Simulation summary

Crystal	Symmetry	Theory	Debye temperature derived from elastic moduli [K]
monoclinic SrGdO$_{4}$	Cm	DFT-HSE06	280.7
Sc4PSb3	Cmmm	DFT-r2SCAN	344.3
monoclinic NaCu$_{2}$Ag$_{3}$Cl$_{6}$	C2	GFN1-xTB (tight binding)	130.8
AgAlSiS4	I-4	DFT-r2SCAN	318.5
tetragonal BeZnGe$_{2}$As$_{4}$	I$\bar{4}$	DFT-PBEsol	358.4
monoclinic Rb$_{2}$KTlI$_{4}$	P2/m	DFT (LDA)	117.6
triclinic LaLu$_{5}$WO$_{12}$	P1	DFT-PBEsol	368.2
orthorhombic Cs$_{2}$KNaOAt$_{2}$	Immm	HSE12s+SOC	93.20
cubic Ti$_{2}$TaGe	Fm$\bar{3}$m	DFT-PBEsol	331.0
tetragonal BaHN	I4mm	DFT-PBEsol	256.7
orthorhombic MoCoRh$_{5}$Al	Pmmm	DFT-PBEsol	505.9
cubic BaSn$_{3}$Te$_{4}$	Pm$\bar{3}$m	DFT (LDA)	193.5
tetragonal Ti$_{2}$WIn	P4/mmm	DFT-PBEsol	351.7
tetragonal ordered Cd$_{0.8}$Hg$_{0.2}$S	I$\bar{4}$m2	DFT-PBEsol	205.4
rhombohedral CsRb$_{2}$RhF$_{6}$	R$\bar{3}$	DFT-PBEsol	168.4
tetragonal lithium zinc arsenide	P4/nmm	N12	306.8
tetragonal Sn$_{4}$CdTe$_{5}$	I4/m	DFT-r2SCAN	204.2
rhombohedral KLi$_{6}$AsO$_{6}$	R$\bar{3}$m	DFT-PBEsol	671.2
monoclinic Sr$_{2}$LuWO$_{6}$	C2/m	DFT-HSE06	366.2
tetragonal ordered Na$_{0.5}$K$_{1.5}$S	P$\bar{4}$m2	DFT-PBEsol	230.9
rhombohedral Y$_{2}$OH$_{4}$	R$\bar{3}$m	DFT-HSE06	568.4
La2IrTe	R-3m	DFT-PBEsol	205.4
tetragonal Li$_{2}$LaInO$_{4}$	I$\bar{4}$2m	GAM	336.8
cubic VAu$_{3}$	Pm$\bar{3}$m	optB88-vdW	152.5
tetragonal NbIr$_{2}$Cu	P4/mmm	DFT-PBEsol	386.4
Rb2BeO2	Ibam	BEEF-vdW	205.3
rhombohedral Sr$_{4}$As$_{2}$HBr	R$\bar{3}$m	DFT-PBEsol	212.4
Tl4SiGe3P4	Cm	DFT-PBEsol	250.0
orthorhombic Pt$_{2}$Cu$_{3}$Ag$_{3}$	Fmmm	EAM (force field)	267.5
trigonal Ga$_{3}$BN$_{2}$P$_{2}$	P3m1	DFT-HSE06	589.1
rhombohedral GaAsTe$_{2}$	R$\bar{3}$m	DFT-PBEsol	256.4
Zn2BiS	R-3m	DFT-PBEsol	229.3